At the TM level, the point defect Pd$_\text{Ru}$ in YRuIrSi$_{2}$ [I$\bar{4}$m2, No. 119] (x_Pd = 20%) shows an electronic DOS in a window of about ±0.4 eV centered on the Fermi energy of 0.357 states/eV per atom.
According to HSE12s, MnRh$_{6}$Al$_{5}$ [Cmmm, No. 65] has an electronic DOS in a window of about ±0.4 eV centered on the Fermi energy of 0.130 states/eV per atom, an electron spin polarization in an energy window around E$_{F}$ of 9.81 % and a maximum site-projected spin moment of 4.396 μB.
At the LDA level, a neutral Sn-on-Te antisite (next to 1 Sn and 2 Zr) in ZrSnTe4 [Imma] (24-atom cell, from the pure elements) (remark: doubtful: it includes the strain energy of another functional's geometry) shows an E$_{f}$ of 0.33 eV.
According to r²SCAN, Sn$_{3}$Ge$_{7}$Si$_{2}$ [Cm, No. 8] (remark: doubtful: the average over energy may be far from the value at the Fermi level itself, and can even change the other way) has an electronic DOS in a window of about ±0.4 eV centered on the Fermi energy of 0.033 states/eV per atom.
According to HSE03, a MgRh$_{3}$In$_{2}$(10$\bar{1}$0) slab [P$\bar{3}$m1, No. 164] (7.7 Å slab) has an electronic DOS in a window of about ±0.2 eV centered on the Fermi energy of 0.301 states/eV per atom.
According to GGA-PBEsol, the point defect H$_\text{O}$ in Ba$_{2}$SrSeO$_{6}$ [Fm$\bar{3}$m, No. 225] (substitution level 1/24) has an energy of substitution of 3.81 eV.
At the r²SCAN level, a CaNi$_{3}$Sb$_{2}$(100) slab [C2/m, No. 12] (7.1 Å slab) shows a calculated energy band gap of 0.00 eV.
According to mBEEF, an AgAl$_{5}$(10$\bar{1}$0) slab [P$\bar{3}$m1, No. 164] (12.4 Å slab) has a calculated energy band gap of 0.00 eV.